DFT results

Crystal; Space group; System; Functional; Remark; Result
monoclinic Mo3WSSe7; Pm; antimony at the molybdenum position (site 1 of 3), 1 in 12; rVV10; doubtful; ΔE_sub 4.2 eV
monoclinic W2S3Se; P2_1/m; -; vdW-DF-cx; -; calculated E_gap 0.9 eV